Calculations on tetragonal La2Ir3CuGa4 (P-4m2, #115) ((110) in-plane biaxial strain of +2%) with PET-OMAD-S (machine-learned potential) yield an energy relative to the unstrained structure of 2.541 meV/atom and a mean in-plane normal stress in the tension-positive convention of 1.281 GPa.
With CHGNet 0.3.0 (machine-learned potential), we obtain for orthorhombic Fe2AlB2 (Cmmm, #65) (uniaxial ε_[100] = +3.6%, ε⊥ = 0) an energy relative to the unstrained structure of 8.773 meV/atom and a longitudinal stress in uniaxial tension (+) or compression (−) of 8.682 GPa.
Calculations on Ca2CuF8 (C2/m) (+2% biaxial strain in the (010) plane) with SevenNet-l3i5 (machine-learned potential) yield an energy relative to the unstrained structure of 4.636 meV/atom and a mean in-plane normal stress in the tension-positive convention of 2.627 GPa.
Calculations on triclinic Pb4Cu4TeSSe4 (P-1, #2) ((100)-plane biaxial strain: +2.4%, cell clamped out of plane) with MACE-MPA-0 (machine-learned potential) yield an energy relative to the unstrained structure of 6.763 meV/atom and a mean in-plane normal stress in the tension-positive convention of 1.668 GPa.
With r2SCAN, we obtain for Pd7Al (I4/mmm) (-1.6% biaxial strain in the (001) plane) (remark: doubtful) an energy relative to the unstrained structure of 3.725 meV/atom.
Calculations on rhombohedral ordered Si0.375Ge0.625 (R3m, #160) ((0001) in-plane biaxial strain of +1.5%) with PBEsol yield an energy relative to the unstrained structure of 5.330 meV/atom and a mean in-plane normal stress in the tension-positive convention of 2.655 GPa.
Calculations on tetragonal HfZrPt2Pd4 (P4/mmm, #123) ((110) in-plane biaxial strain of +1.6%) with MACE-MPA-0 (machine-learned potential) yield an energy relative to the unstrained structure of 8.046 meV/atom and a mean in-plane normal stress in the tension-positive convention of 4.776 GPa.
With r2SCAN, we obtain for orthorhombic AgTeS2 (Pmn21, #31) ((010) in-plane biaxial strain of +2%) an energy relative to the unstrained structure of 2.549 meV/atom and a mean in-plane normal stress in the tension-positive convention of 0.786 GPa.
Calculations on D019 WCo3 (P63/mmc) (+0.8% biaxial strain in the (10-10) plane) with PET-OMat-S (machine-learned potential) yield an energy relative to the unstrained structure of 2.235 meV/atom and a mean in-plane normal stress in the tension-positive convention of 3.850 GPa.
With BEEF-vdW, we obtain for Ba2LaTaO6 (R-3) (+0.75% uniaxial strain along [1-100]) an energy relative to the unstrained structure of -0.321 meV/atom and a longitudinal stress in uniaxial tension (+) or compression (−) of 0.561 GPa.
With r2SCAN+D3(BJ)-ATM, we obtain for tetragonal SrSb4O6Br2 (I4/mmm, #139) ((001) in-plane biaxial strain of -0.75%) an energy relative to the unstrained structure of 1.237 meV/atom and a mean in-plane normal stress in the tension-positive convention of -1.483 GPa.
With r2SCAN, we obtain for MgHg2S3 (Cc) (-2.4% uniaxial strain along [010]) an energy relative to the unstrained structure of 2.230 meV/atom and a longitudinal stress in uniaxial tension (+) or compression (−) of -1.165 GPa.
With r2SCAN, we obtain for 4H-Ge (P63/mmc) (+4.5% shear strain between [0001] and [11-20]) an energy relative to the unstrained structure of 6.765 meV/atom and a shear stress component of 2.100 GPa.
With PET-OMat-S (machine-learned potential), we obtain for W2Mo2Ni (P1) (+0.75% biaxial strain in the (001) plane) an energy relative to the unstrained structure of 1.184 meV/atom and a mean in-plane normal stress in the tension-positive convention of 1.628 GPa.
Calculations on B20 CoSi (P213) (+1% uniaxial strain along [111]) with GFN1-xTB (tight binding) yield an energy relative to the unstrained structure of 0.638 meV/atom and a longitudinal stress in uniaxial tension (+) or compression (−) of 1.742 GPa.
Calculations on Zr2Ta3NbN2 (P4mm) (+1.6% biaxial strain in the (001) plane) with PET-OMat-S (machine-learned potential) yield an energy relative to the unstrained structure of 6.377 meV/atom and a mean in-plane normal stress in the tension-positive convention of 3.972 GPa.
With EAM (force field), we obtain for tetragonal AuCu3 (I4/mmm, #139) (uniaxial ε_[001] = +4.5%, ε⊥ = 0) an energy relative to the unstrained structure of 17.84 meV/atom and a longitudinal stress in uniaxial tension (+) or compression (−) of 9.304 GPa.
Calculations on trigonal GaSiO3 (P-31m, #162) (+1.5% [1-100]/[0001] shear strain) with MACE-MPA-0 (machine-learned potential) yield an energy relative to the unstrained structure of 0.283 meV/atom and a shear stress component of 0.512 GPa.
With PET-OMat-S (machine-learned potential), we obtain for orthorhombic BaCu3O4 (Cmmm, #65) (under uniaxial strain of -0.75% in the [100] direction) an energy relative to the unstrained structure of 0.511 meV/atom and a longitudinal stress in uniaxial tension (+) or compression (−) of -1.401 GPa.
Calculations on trigonal CdMg7S6Se2 (P3m1, #156) ((0001)-plane biaxial strain: +3%, cell clamped out of plane) with SevenNet-0 (machine-learned potential) yield an energy relative to the unstrained structure of 15.40 meV/atom and a mean in-plane normal stress in the tension-positive convention of 3.167 GPa.
Calculations on Zn2Sn2BiAsSb2 (P1) (-2.4% uniaxial strain along [001]) with SevenNet-l3i5 (machine-learned potential) yield an energy relative to the unstrained structure of 1.964 meV/atom and a longitudinal stress in uniaxial tension (+) or compression (−) of -0.807 GPa.
Calculations on Ruddlesden-Popper Ba2ZrO4 (I4/mmm, #139) (under uniaxial strain of +2% in the [001] direction) with rigid-ion Morse (force field) yield an energy relative to the unstrained structure of 3.578 meV/atom and a longitudinal stress in uniaxial tension (+) or compression (−) of 3.256 GPa.
Calculations on triclinic PdInF6 (P-1, #2) (uniaxial ε_[100] = +2.4%, ε⊥ = 0) with r2SCAN yield an energy relative to the unstrained structure of 0.118 meV/atom and a longitudinal stress in uniaxial tension (+) or compression (−) of 1.000 GPa.
Calculations on BaCuTe2 (P4/nmm) (+1% biaxial strain in the (001) plane, other dimensions held) with PET-MAD-S 1.6 (machine-learned potential) yield an energy relative to the unstrained structure of 1.804 meV/atom and a mean in-plane normal stress in the tension-positive convention of 0.918 GPa.